DFT results

Q: What does HSE06 on r2SCAN geometries give for an In atom (neighbours O at 2.02, 2.03, 2.08 and 2.12 Å; nearest metal Zn at 3.18 Å; 5.23 Å from the defect) at an O vacancy (charge +1; the missing O was bonded to 2 In and 1 Ga; nearest metals Ga at 1.8 Å, In at 2.0 Å, In at 2.5 Å, Ga at 3.5 Å and In at 3.5 Å) in a-InGaZnO4 obtained at a quenching rate of 270 K ps⁻¹ (remark: not checked against measurements; a learned potential made the glass; this method's Ga and In couplings were 30 to 70% too small in two measured radicals; the isotropic part lacks core polarization; this form is never the stable one in HSE06)?
A: The isotropic ¹¹⁵In hyperfine coupling is 75.5 MHz, the principal ¹¹⁵In hyperfine value (smallest in size) is 72.1 MHz, the principal ¹¹⁵In hyperfine value (middle in size) is 72.4 MHz and the principal ¹¹⁵In hyperfine value (largest in size) is 82.0 MHz.